Computed values

1. Y<sub>2</sub>TaNO<sub>8</sub> [Cm, #8]: PBE mean distance d<sub>avg</sub> of the 6 nearest atoms from the N site 2.077 angstrom